compound & system & method & remark & distance from Si to its nearest bonded Ni neighbour [Å] & longest Si-Ni bond distance [Å] & Si-Si bond distance [Å] & Si–N bond length to the adsorbate [Å] \\
\hline
clean NiSi(010) (Pnma setting, b the shortest axis) & surface Si atom (bonded to 4 Ni and Si, and to N of the adsorbate; level with the adsorbate-free surface's top heavy atom) beside intact adsorbed MeNH2, surface coverage 0.89 nm⁻² & r2SCAN+rVV10 & the thin slab distorts; the surface is metastable, as it has a lower form & 2.24 & 2.40 & 2.45 & 1.93 \\